Calculated properties

Task: estimate the HSE06+D3(BJ) result for V_O near the a-Al2O3/1L-WSe2 interface (at a depth of 1.7 Å in amorphous Al2O3 from interface 1) (remark: one site in one model; a metastable level; a lower structure may be missing; this method missed its lab check).
Answer: defect level (+2/+1) above the valence band edge of monolayer WSe2 0.37 eV